First-principles data

Crystal; Symmetry; System; Functional; Remark; Result
EtSH adsorbed on hydroxylated bixbyite Y2O3(111), with 3.1 bridging OH per nm²; -; adsorbed as the whole molecule, 0.52 per square nanometre; HSE06-D3//r2SCAN+rVV10; "not checked against measurements; at best metastable, as a reacted form is lower in r2SCAN+rVV10"; E_slab+ads − E_slab − E_ads,free -0.99 eV
amorphous In-Ga-Zn oxide (In:Ga:Zn = 2:1:1); -; "Ga atom (bonded to 5 O; to 4 O without the defect; 3.49 Å from the defect) at interstitial H (charge -1; as H on metal; nearest metals Zn at 1.6 Å, In at 1.8 Å, In at 3.2 Å, In at 3.4 Å and Ga at 3.5 Å)"; r²SCAN; "such values missed their lab check; a learned potential made the glass; usually not the lowest form at this charge; includes a lasting rearrangement of the glass"; "⁷¹Ga quadrupole coupling C_Q (eQV_zz/h) 15.5 MHz; quadrupolar asymmetry 0.84"
clean (0001) facet of Ru; -; butanoic acid adsorbed, 1.01 nm² periodic slab model; transition-state theory on optB88-vdW//r2SCAN+rVV10; not checked against measurements; "activation energy of non-dissociative desorption at 250 °C (Arrhenius) 1.05 eV; log10(k_des/s⁻¹) for molecular desorption at 150 °C 4.7; log10(k_des/s⁻¹) for molecular desorption at 250 °C 7.2; log10(k_des/s⁻¹) for molecular desorption at 350 °C 8.8; log10(k_des/s⁻¹) for molecular desorption at 450 °C 9.9"
monoclinic ZrO2; P21/c; vacancy of O, charge +1, spin 1/2, on the O site with 3 Zr at a mean 2.09 Å, about C1 symmetry, nucleus: Zr with 6 O at 2.04 to 2.26 Å, with the most spin; r2SCAN on HSE06 geometries; "hardly checked against measurements for such a metal; much of the isotropic part may be the PAW potential's error; the isotropic part is numerically unsure by about 3 MHz; the orbital term is left out, and may be large; the isotropic part lacks core polarization; in a test radical the isotropic part was over 25% off the all-electron value"; isotropic hyperfine parameter a for zirconium-91 -71.6 MHz
wurtzite GaN with Nd on 8.33% of the cation sites; -; stress-free, one quasi-random Ga44Nd4N48 cell, uniform polarization reversal through the layered hexagonal structure; HSE06 on r2SCAN+rVV10 geometries; 4f levels left out; calculated VBM–CBM gap (at the transition state) 2.46 eV
InCa; I4/mmm; after r2SCAN structural relaxation; HSE; -; "ρλ along the a axis at constant λ 35.2 ×10⁻¹⁶ Ω m²; c-axis ρ₀λ figure of merit in the constant-mean-free-path approximation 11.1 ×10⁻¹⁶ Ω m²; resistivity-mean free path product ρλ in the constant-λ approximation (from the orientationally averaged conductivity) 20.4 ×10⁻¹⁶ Ω m²"
hydroxylated anatase TiO2(001), with 4.7 terminal OH per nm², after adsorbing 0.8 HF per nm²; -; reaction HF(g) → HF(surface, split or whole), 1.28 nm² cell; rev-vdW-DF2//r2SCAN+rVV10; "not checked against measurements; a rebuilt layer, which a real surface needn't reach"; average ΔE of reaction over the coverage range from zero to the present coverage -1.13 eV
the reaction TiCl2* + H* → TiCl* + HCl* on Si-terminated C49-TiSi2(021) (axes a < c < b); -; -; RPBE//rev-vdW-DF2; only an estimate, as no saddle converged; activation energy relative to the separately adsorbed reactants 1.00 eV